First-principles data

surface-fluorinated monoclinic HfO2(-111) (F coverage: 18.3 atoms/nm²), reaction Hf* + 4 F* + SiI4(g) → Hf vacancy + HfF3I(g) + SiFI3(g) at a top Hf atom (originally bonded to already come out onto the surface, 6.3 Å from its site, and has 6 F), restructured surface, 1.31 nm² supercell by RPBE//r2SCAN+rVV10 (remark: r2SCAN+rVV10 missed its lab check on which materials etch; the surface has many rebuilt forms, and lower ones may exist; the surface is metastable, as it has a lower form) => overall reaction energy per atom removed 0.91 eV
copper dialuminide (CuAl2) (#140), free-standing (110) slab, 1.84 nm thick,, 17 atomic planes, both surfaces truncated at the Al plane 1.35 Å above the next Al plane by RPBE on rescaled r2SCAN geometries (remark: not checked against measurements) => energy per atom relative to the bulk crystal at 0 K (excess atoms referenced to Al metal) 0.099 eV/atom, 0 K surface excess energy per nominal area with a metallic Al reservoir for off-stoichiometric atoms 0.98 J m-2
m-ZrO2 (space group P21/c) with substitutional Sc at 3.12% of cation sites and F at 1.56% of anion sites, zero external stress, random alloy modelled by one Zr31ScO63F SQS by r2SCAN+rVV10 => effective CN of F 2.9, mean bond length around F 2.195 angstrom
CCHC on the (211) surface of iridium by RPBE//rev-vdW-DF2 (remark: the same calculation in rev-vdW-DF2 missed its lab check) => formation energy relative to CH4(g) and H2(g) 4.29 eV
surface of dried amorphous SiO2, with exposed Si atoms under strain and 1.4 free OH per square nanometre, C atom (in CO2; bonded to 2 O, and to O of the surface) of reacted CO2 (inserted into a surface Si-O bond), areal coverage of 0.69 per square nanometer by PBEsol ΔSCF on r2SCAN+rVV10 geometries (remark: not checked against measurements; one small patch, and a learned potential made the glass; the surface is metastable, as it has a lower form; other products may be lower; less sure, as electrons probably drifted into a level that the hole pulls down) => C 1s binding energy shift relative to C bonded to 2 O in gas-phase CO2 -1.22 eV
ordered Hf0.5Zr0.5O2 (#65), As substitutional on Zr, best-case growth conditions for incorporation, μ_As = -0.76 eV and μ_Zr = -8.04 eV with the elemental standard states as zero by r2SCAN with HSE06 band edges (remark: the host itself is unstable; the chemical potentials are unsure; not checked against measurements) => formation energy at the VBM for charge state +1 -1.56 eV, formation energy at the VBM for charge state 0 1.65 eV, formation energy at the VBM for charge state -1 3.84 eV, defect formation energy E^f for a mid-gap Fermi level 1.09 eV
aqueous-phase [Pb(C2H6O7P2)(H2O)3], roughly square pyramidal, singlet, ligand bound by 2 phosphoryl O, protonated at alcohol O and phosphoryl O ×2; ligand, in any protonation state: 1-hydroxyethane-1,1-diphosphonate by ωB97M-V/SMD//B3LYP-D4 with 12 explicit outer waters => total IAO charge on the outer water molecules 0.00 e
silicon dangling bond back-bonded to three silicon atoms near the interface of SiO2 with Si(001) (model #3), 0.8 Å into the Si from interface 2, total charge +1, reaction: Si-H + H on an anion → bare Si + H2 by r2SCAN + harmonic transition-state theory (remark: one path at one site in one model; the H2 is bound to the site; the reactants have a lower arrangement; only H's modes are counted; no tunnelling; the same calculation in HSE06 missed its lab check) => forward H/D kinetic isotope effect at 125 °C 2.9, forward H/D kinetic isotope effect at 400 °C 2.0
F⁻ + Mo(NH2)⁺ ion-pair channel of gas-phase MoF(NH2) under electron impact by r2SCAN-D4//ωB97X-D3(BJ) (remark: not checked against measurements) => 0 K thermochemical threshold energy 9.09 eV
reaction 6 AlH3(N(CH3)3)(g) + 4 Ti(CH3)Cl3(g) → TiAl2(s) + 3 TiCl4(g) + 4 AlH2(CH3)(g) + 6 N(CH3)3(g) + 5 H2(g) by ωB97M-V with measured sublimation enthalpies and rev-vdW-DF2's formation energy of the solid (remark: this method missed its lab check) => change in enthalpy on reaction, ΔH, at 298 K 2.63 eV
the gas-phase dissociative ionization e⁻ + CuCl(NH2) → Cu(NH2)⁺ + Cl + 2 e⁻ by PBE0-D3(BJ)//ωB97X-D3(BJ) (remark: not checked against measurements; the double hybrid and the other functionals disagree) => 0 K thermochemical threshold energy 11.50 eV
step from cyclo[C(CC)CCHCCHCH]* and O* (initial state) to cyclo[C(CC)CCCCHCH]* and OH* (final state) on the Ru(10-11) facet by rev-vdW-DF2 (remark: this method missed its lab check) => Ea relative to separately adsorbed reactants 1.62 eV
clean (100) surface of TiN, reaction MoO2Cl2 → MoO2Cl* + Cl* at a full inhibitor layer of butylamine (bound by BuNH2 → C4H10N* + ½ H2; 5.6 per nm²), lateral cell area 1.78 nm², under 10 Pa of gas by transition-state theory on rev-vdW-DF2//r2SCAN+rVV10 (remark: not checked against measurements; from a constrained structure, not a true saddle; the inhibitors move aside, over an unknown barrier; the rate leaves out the wait in a deeper state, so may be far too fast; the top may be a constrained point on the way into the layer; with estimated vibrations) => log10 of the surface reaction rate constant relative to the adsorbed state, k in s⁻¹, T = 400 °C 6.5
the reaction SiI2N(CH3)2* → SiIN(CH3)2* + I* on Si-terminated tetragonal MoSi2(112) by optB88-vdW//rev-vdW-DF2 (remark: the same calculation in rev-vdW-DF2 missed its lab check; the saddle has no imaginary mode on a rigid slab) => Ea from the adsorbed reactant 0.03 eV
clean Pt(111) surface, one impact of a neutral 4 eV Xe atom, θi = 45° from the normal, impact parameters b1 = 0.44 Å and b2 = 1.89 Å (both top-layer Pt), Ts = 0 K, at F_max on the projectile by DFT (r2SCAN) (remark: not checked against measurements; one trajectory, not a mean) => potential energy V (zero for the slab at rest with the projectile far away) 1.42 eV
amorphous In-Ga-Zn oxide (In:Ga:Zn = 5:1:6), O atom (bonded to 2 In, 1 Ga and 1 Zn; 2.88 Å from the defect) at an O vacancy holding one H (charge +1; as H on metal; the missing O was bonded to 3 In; nearest metals In at 2.1 Å, In at 2.3 Å, In at 2.6 Å, In at 2.9 Å and In at 3.3 Å) by DFT (r2SCAN) (remark: such values missed their lab check; a learned potential made the glass) => oxygen-17 quadrupolar coupling C_Q -2.86 MHz, quadrupolar asymmetry 0.78